CoNi4Cu (space group P4/mmm) was studied in SevenNet-l3i5 (machine-learned potential), where its c44 equals 116.1 GPa, its Voigt-Reuss-Hill Poisson ratio ν_VRH equals 0.323, its polycrystalline longitudinal elastic wave velocity vl equals 5.879 km/s, its polycrystalline shear wave velocity equals 3.009 km/s and its elastic-constant Debye temperature TD equals 453.4 K.

BSi2P (space group I-42d) was studied in DFT (PBEsol), where its volume equals 15 Å^3/atom.

Within vdW-DF-cx, a (110)-oriented surface of HfIrCuAl (space group F-43m) (11.0 Å thick film) (remark: doubtful: it includes the strain energy of another functional's geometry) is found to have an E_surf of 2.1 J m⁻².

W substituting for Cr in Y2CrMoCSi2 (space group Cm) (1/4 substitution) was studied in BEEF-vdW (remark: doubtful: it includes the strain energy of another functional's geometry), where its substitutional energy equals 0.1 eV.

ordered SrAg2Te0.5S1.5 (space group Amm2) was studied in DFT-LDA, where its electron band mass equals 0.11 m₀.

Within HISS, a (10-10)-oriented surface of Ti6PtTe2 (space group P-62m) (6.2 Å thick film) is found to have a theoretical bandgap of 0.0 eV.

The neutral Ge self-interstitial in Ge3SSeTe (space group Cm) (24 atoms per supercell) was studied in AM05, where its theoretical energy of the lowest unoccupied state relative to the highest occupied state equals 0.000 eV.

Zn substituting for Pb in alpha-PbO2 (space group Pbcn) (1 in 8) was studied in DFT (PBEsol), where its substitutional energy equals 2.6 eV.

Within r2SCAN meta-GGA, a neutral Zn vacancy (site 3 of 3) in Cu6Zn6In (space group C2/m) (26-atom cell, from the pure elements) (remark: doubtful) is found to have an energy of formation of 1.0 eV.

Within HSE06 hybrid DFT, zinc blende Si0.5Ge0.5 is found to have a theoretical maximum gap around the Fermi energy of 1.253 eV and a theoretical energy of the lowest unoccupied state relative to the highest occupied state of 1.253 eV. Experimentally, Si0.5Ge0.5 (alloy, amorphous) has an optical gap of 1.43 eV (film, hydrogenated a-Si,Ge:H, about 50 at.% Ge, magnetron sputtered, Tauc plot).

Within vdW-DF2, LaPd4Al2 (space group I4/mmm) is found to have a DOS near EF (about ±0.4 eV) of 0.440 states/eV per atom.

Within HSE06 hybrid DFT, a neutral In-on-Zn antisite in Rh2ZnIn5 (space group P42/m) (32-atom cell, from the pure elements) (remark: doubtful: it includes the strain energy of another functional's geometry) is found to have an energy of formation of 0.1 eV.

Within MS-PBEl, LaNiSb (space group P63/mmc) is found to have a theoretical bandgap of 0.0 eV.

Within HSE12, a (100)-oriented surface of ordered GaP0.2Sb0.8 (space group Imm2) (8.5 Å thick film) is found to have a theoretical lowest direct bandgap of 1.524 eV.

The (001) surface of CdSnGe2O6 (space group C2/c) (7.9 Å film) was studied in DFT (PBEsol), where its average nearest-neighbor distance ⟨dNN⟩ equals 1.817 angstrom, its film thickness t from the outermost nuclear positions equals 6.517 angstrom and its min. internuclear distance equals 1.679 angstrom.

Within r²SCAN-L, VCr8 (space group I4/mmm) is found to have a DOS near EF (about ±0.4 eV) of 0.657 states/eV per atom.